Computed values

compound	space group	case	theory	remark	result
Σ5 (310)[001] symmetric tilt grain boundary in rutile SnO2	-	-	DFT-PBEsol	not checked against measurements	work of separation 1.68 J/m²
monoclinic HfO₂	-	vacancy–Sn defect pair (V_O–Sn_Hf), most stable geometry for each charge state	DFT-HSE06	the supercell may bias an open shell's anisotropy; not checked against measurements	CTL (0/-1) referenced to the valence band edge, cell volume changed hydrostatically by -1.5% 4.798 eV; CTL (0/-1) referenced to the valence band edge, cell volume changed hydrostatically by +1.5% 4.578 eV; CTL (0/-1) referenced to the valence band edge, +2% in-plane biaxial strain on (001) 4.531 eV; CTL (0/-1) referenced to the valence band edge at -1% strain, uniaxial loading along [100] 4.756 eV; CTL (0/-1) referenced to the valence band edge at +1% strain, uniaxial loading along [100] 4.573 eV
non-crystalline In–Ga–Zn oxide with [In]:[Ga]:[Zn] = 4:1:1	-	O atom (bonded to 2 In and 1 Ga; 3.32 Å from the defect) at interstitial H (charge +1; as a hydroxyl; nearest metals In at 2.6 Å, Zn at 2.6 Å, In at 2.7 Å, In at 2.8 Å and Ga at 3.2 Å)	LAK on r2SCAN geometries	such values missed their lab check; a learned potential made the glass	¹⁷O quadrupolar coupling constant C_Q 4.87 MHz
a-InGaO (In:Ga = 1:1)	-	Ga atom (neighbours O at 1.82, 1.83 and 1.90 Å; nearest metal Ga at 3.15 Å; 1.87 Å from the defect) with the most spin in its sphere at an O vacancy (charge +1; the missing O was bonded to 3 Ga; nearest metals Ga at 1.9 Å, Ga at 2.1 Å, Ga at 2.3 Å, Ga at 3.3 Å and In at 3.4 Å)	HSE06 on r2SCAN geometries	a learned potential made the glass; the structure isn't a minimum in HSE06; it may ionize in a larger cell; this form is never the stable one in HSE06	local s spin magnetization inside the PAW sphere 0.087 electrons; p spin population ρp inside the atom's PAW sphere 0.090 electrons; d spin density integrated over the atom's PAW sphere 0.011 electrons
the aqueous cleavage of the Ta-O bond of TaO(OH)2-OTaO(OH)2 (a cluster model of Ta2O5) by HF2⁻	-	3 further explicit waters, etchant at 1 mol/L, a path on which the metal first binds the new group	ωB97M-V/SMD//B3LYP-D4	this method missed its lab check; no saddle was found, so a constrained structure stands in for it; includes the metal's uptake of water; the metal may hold too few waters; forms with a further bridge, which can be much lower, were left out	electronic energy of TS4 (Ta–O bond cleavage) relative to the separated reactants -155.0 kJ mol⁻¹
C at the Ir(111)/β-Si₃N₄(0001) coincidence interface	-	1 solute per 1.60 nm², 25:3 surface unit cell match, twist angle 30°, Si₃N₄ strain 3.2% and 3.2%	DFT-PBEsol	not checked against measurements; an idealized interface, with no sites tried inside the Si3N4	solute trapping energy at the most stable trap site relative to an interstitial site in bulk Ir, negative if trapped -2.50 eV
magnesium oxide (MgO)	-	N interstitial (Nᵢ), in the lowest-energy configuration along its migration path	DFT-r2SCAN	the supercell may bias an open shell's anisotropy; not checked against measurements	lowest principal value of the defect elastic dipole, q = +1, Fermi energy at the valence-band maximum (expansion positive) 13.4 eV; elastic dipole tensor, middle principal component, q = +1, EF at VBM, positive if the defect expands the lattice 13.4 eV; largest principal elastic dipole component, q = +1, Fermi level referenced to and set at the VBM (positive sign for lattice dilation) 20.3 eV
adsorbed atomic I on Al-terminated Al₃Ta(110)	-	-	detailed balance with unit sticking on RPBE//rev-vdW-DF2	the same calculation in rev-vdW-DF2 missed its lab check on binding energies	log10(kd/s⁻¹) for desorption at 200 °C -12.3; log10(kd/s⁻¹) for desorption at 300 °C -7.8; log10(kd/s⁻¹) for desorption at 400 °C -4.6
ZnInGaO4	R3m	Ti on In's site, ordered model, charge +1, no free-carrier scattering, averaged over directions	r2SCAN + T-matrix and Boltzmann transport	this method missed its lab check on dopants that give free carriers; the defect's scattering is probably a little low; the change in the bonds probably reaches beyond the atoms calculated; the real, disordered material conducts heat much less well	κL at 300 K with 1 × 10¹⁷ defects/cm³ 24.8 W/m·K; lattice thermal conductivity at 300 K for a defect concentration of 1 × 10¹⁸ cm⁻³ 24.7 W/m·K; lattice heat conductivity for 1 × 10¹⁹ defects per cubic centimeter at 300 K 24.4 W/m·K; phononic thermal conductivity at 300 K with 1 × 10²⁰ defects per cubic centimeter 22.2 W/m·K; lattice thermal conductivity at 300 K for a defect concentration of 1 × 10²¹ cm⁻³ 15.3 W/m·K
gas-phase reaction IrCp(CO)(py) → IrCp(CO) + pyridine	-	py: pyridine	a collision-limit estimate on r2SCAN-D4//PBE0-D3(BJ)	not checked against measurements; a ground state's spin is unsure	common logarithm of an upper bound on the high-pressure-limit rate constant in s⁻¹ at 200 °C 0.2; common logarithm of an upper bound on the high-pressure-limit rate constant in s⁻¹ at 300 °C 3.6; common logarithm of an upper bound on the high-pressure-limit rate constant in s⁻¹ at 400 °C 5.9
3C-SiC	F-43m	interstitial C, 3C polytype, charge +1, spin 1/2, about D2 symmetry, nucleus: C with 1 C at 1.31 Å and 2 Si at 1.83 Å, part of the defect and with the most spin, mean of 2 alike	r2SCAN on HSE06 geometries	-	atomic spin population (Voronoi partitioning) 0.358 electrons
a Si dangling bond (backed by three O) near the interface of SiO2 on Si(001) (model 4)	-	3.8 Å into the amorphous SiO2 from interface 1, total charge 0, reaction: Si• + H2 → Si-H + H	HISS	one path at one site in one model; the same calculation in HSE06 missed its lab check	forward activation energy 0.42 eV; energy of the transition state relative to the final state 0.25 eV; energy of the final state relative to the initial state 0.17 eV
C2/m β-Ga₂O₃ as a free-standing (001) film of 6 cation layers	-	indexing cell 12.2 × 3.0 × 5.8 Å, surface cell 2×1, HF coverage per face: 2 per 37 Å²	r2SCAN+rVV10	not checked against measurements	⟨d_bond⟩ in cation layer 1 from the surface (both faces averaged) 1.914 Å; ⟨d_bond⟩ in cation layer 2 from the surface (both faces averaged) 1.931 Å; ⟨d_bond⟩ in cation layer 3 from the surface (both faces averaged) 1.930 Å
Ga/Ta co-substituted Pca2₁ ZrO₂ (Ga on 6.25% of cation sites, Ta on 6.25% of cation sites)	-	stress-free, single Zr₂₈Ga₂Ta₂O₆₄ special quasirandom structure, collective polarization reversal through the Pbcm intermediate with oxygen crossing the cation planes	DFT (LDA)	not checked against measurements	activation barrier for ferroelectric switching 123.2 meV per formula unit; relative energy of the reversed state (initial state = 0, dopants not redistributed) 3.0 meV per formula unit; ferroelectric polarization Ps along c, half of the total reversal 2P_s 71.0 μC/cm2
an antiparallel bilayer of HfS2 on H-MoTe2 in AbA CbA stacking	-	sites lettered from the bottom, anions in capitals, strained to a common lattice	HSE06 on r2SCAN+rVV10 geometries	not checked against measurements	calculated band gap Eg 0.33 eV
gaseous AlHEt2⁺	-	doublet, cation of: diethylhydridoaluminium	ωB97X-D3(BJ)	-	lowest Hirshfeld spin population on one ethyl ligand 0.08; highest Hirshfeld spin population on one ethyl ligand 0.76
neutral O atom interacting with a neutral Cl atom in vacuum	-	spin treatment: unrestricted, state: lowest found	scalar-relativistic r2SCAN	-	expectation value of the total spin-squared operator S² at r = 1.4 Å 0.76
fluorine incorporated in place of oxygen in an amorphous oxide of In, Ga and Zn in the atomic ratio 2:1:2	-	O position with an original first shell of Ga at 1.80 Å, Zn at 1.96 Å and In at 2.10 Å, EC − EF = 0, w.r.t. ½F₂ and ½O₂	HSE06 (relaxed in HSE06)	a learned potential made the glass; not checked against measurements; one site in one model	defect formation energy E^f[X^q] for q = +1 -0.48 eV; defect formation energy E^f[X^q] for q = -1 1.01 eV
gaseous HfCpF3⁺	-	doublet, cation of: (cyclopentadienyl)trifluorohafnium	ωB97X-D3(BJ)	-	Hf partial atomic charge (Hirshfeld) 0.95 e; Cp ligand charge (Hirshfeld) 0.74 e; Hirshfeld charge per F atom -0.23 e; Hirshfeld spin density on Hf 0.07; Hirshfeld spin density on the cyclopentadienyl ligand 0.89; Hirshfeld spin population per F atom 0.00
methylated amorphous SiO₂ with 2.8 Si-CH₃/nm² and 1.4 OH/nm² (model of SiOCH)	-	reaction [C4H12NSi]* + Ru(tmm)(CO)3 → [C4H12NSi]Ru(tmm)(CO)2* + CO (Ru(tmm)(CO)3 = tricarbonyl(trimethylenemethane)ruthenium) at a full inhibitor layer of bis(dimethylamino)dimethylsilane (bound by SiMe2(NMe2)2 + H* → SiC4H12N* + C2H7N; 0.7 per nm²), 1.45 nm² surface unit cell, gas-phase pressure of 10 Pa	transition-state theory on HSE06-D3(BJ)//r2SCAN+rVV10	not checked against measurements; an unconfirmed saddle; one patch of a glass that a learned potential made; the slab may have a lower form; with estimated vibrations	lg(r_net / s⁻¹) per site, competing pathways excluded, T = 150 °C -18.2; lg(r_net / s⁻¹) per site, competing pathways excluded, T = 250 °C -14.8; lg(r_net / s⁻¹) per site, competing pathways excluded, T = 350 °C -12.5
gas-phase encounter complex of HfI₄ and SiCl(OSiH₃)₃ leading to HfClI₃ and SiI(OSiH₃)₃	-	singlet; second reactant: a molecular model of a chloride; surface modeled: silica	ωB97X-D3(BJ)	-	Hf-I internuclear distance for the bond broken in going from reactants to products 2.74 Å; Hf-I Mayer bond order (bond broken by the reaction) 1.09; Si-Cl internuclear distance for the bond broken in going from reactants to products 2.06 Å; Si-Cl Mayer bond order (bond broken by the reaction) 1.04; d(Hf–Cl) for the bond formed by the reaction 2.83 Å; MBO of the Hf–Cl bond that forms in the reaction 0.30
Si	-	Mn–B defect pair (Mnᵢ–B_Si), charge 0, spin 2, about Cs symmetry, nucleus: Si with 4 Si at 2.35 to 2.47 Å and 1 Mn at 2.41 Å, 2.41 Å from the atom with the most spin	DFT-HSE06	the isotropic part lacks core polarization	²⁹Si isotropic hf coupling (Axx + Ayy + Azz)/3 12.7 MHz; anisotropic ²⁹Si hyperfine constant b (A∥ = a + 2b) 1.60 MHz
non-crystalline In–Ga–Zn oxide with [In]:[Ga]:[Zn] = 3:1:2	-	H atom (neighbours In at 1.92 Å (which has 5 O), In at 2.02 Å (5 O), In at 2.34 Å (5 O); nearest O at 2.64 and 2.82 Å) at an O vacancy holding one H (charge +1; as H on metal; the missing O was bonded to 3 In; nearest metals In at 2.0 Å, In at 2.0 Å, In at 2.2 Å, Ga at 3.5 Å and Zn at 3.7 Å)	LAK on r2SCAN geometries	such values missed their lab check, which had only other elements; a learned potential made the glass	²H quadrupolar coupling constant (C_Q) 0.045 MHz; EFG asymmetry parameter η 0.59
the reaction cyclo[CCCH2CH2CH(O)CHCH2CH2]* + O* → cyclo[CCCH2CH2CCH(O)CH2CH2]* + OH* on Ir(211)	-	-	rev-vdW-DF2	this method missed its lab check; a lower path, on which other bonds change too, may exist; a much lower path may exist	Ea relative to separately adsorbed reactants 2.37 eV
adsorbed SiOCH(CH₂N(CH₃)₂)(CH₃) on the Ni/Si-terminated (111) surface of NiSi	-	-	r2SCAN+rVV10//rev-vdW-DF2	the same calculation in rev-vdW-DF2 missed its lab check	formation energy with gas-phase CH₄, NH₃, H₂O, SiH₄ and H₂ molecules as reference 2.08 eV
substitutional Ti on Al sites at the θ-CuAl₂ (112)[11̄0] symmetric tilt boundary	-	with 1.21 solute atoms per square nanometre	DFT-r2SCAN	may include another fault beside the boundary; a lower structure may exist	shortest titanium-copper distance 2.69 Å; shortest titanium-aluminum distance 2.73 Å; normal expansion relative to the clean grain boundary -0.02 Å
gas-phase dissociation InMe(NEt2) → In(NEt2) + CH3	-	-	B2GP-PLYP-D3(BJ)//ωB97X-D3(BJ)	not checked against measurements	ΔE_diss(0 K) 0.64 eV
Al(CH2CHCH2)(N(CH3)2) adsorbed on Al/Ni-terminated NiAl(110)	-	-	RPBE//rev-vdW-DF2	the same calculation in rev-vdW-DF2 missed its lab check	formation energy ΔEf with respect to solid aluminum and gaseous CH₄, NH₃ and H₂ 4.99 eV
polar Pca2₁ phase of HfO₂ with 12.5 cat.% Ce	-	one Hf₂₈Ce₄O₆₄ quasi-random supercell as a single-domain (001) film, equibiaxial strain of +2%, Voigt axes set with 1 on the long axis and 3 on the polarization vector counted from the fluorite structure	r2SCAN+rVV10	not checked against measurements	C44 86 GPa; C55 67 GPa; C66 101 GPa
β-Si3N4(0001) with 6.0 NH2 and 6.0 NH per nm²	-	band of the antisymmetric C-H stretch of CH3 bonded to Si (2 modes per cell) at the reacting site after the step N-H* + SiMe2(NMe2)2 → N-SiMe(NMe2)2* + CH4, 1.5 nm² cell	DFT-PBEsol	not checked against measurements; the product may have lower forms; rough, from few k-points	sum of the two in-plane components of the infrared intensity per cell 14 km/mol
Ge	P63/mmc	extrinsic stacking fault on (0001)	HSE06 on r2SCAN geometries	not checked against measurements	fault energy per unit area -112 mJ/m²
anti-aligned bilayer PtSe₂ under interlayer sliding (initial stacking AbC AcB, final stacking AbC BaC)	-	vertical pressure Pz = 2 GPa, site labels in bottom-up order, uppercase anions	r2SCAN+rVV10	this method missed its lab check	domain wall (DW) width (shear type, Frenkel-Kontorova estimate) 2.35 nm